DFT results

r2SCAN+U predicts that KCo₃Fe(PO₄)₃ (Pnnm, #58) has a volume of 12.4 Å³/atom.

r2SCAN+U gives SrScPuO₆ (P3̄1c, #163) a volume of 15.2 Å³/atom.

r2SCAN+rVV10 predicts that HgCd₂Cl₆ (C2/m, #12) has a volume of 24.9 Å³/atom.

DFT (r2SCAN) predicts that DyAu₂Al₂ (P4/nmm, #129) has a volume of 19.4 Å³/atom.